Simulation summary

ruthenium aluminum silicide (Ru₂AlSi) [Fm3̄m] was studied in SevenNet-l3i5 (machine-learned potential), where its heat of formation equals -0.7 eV per atom. Within PBEsol, ZnGe [Cmc21] (remark: doubtful) is found to have an electronic density of states near the Fermi level (within about 0.2 eV) of 0.327 states/eV per atom.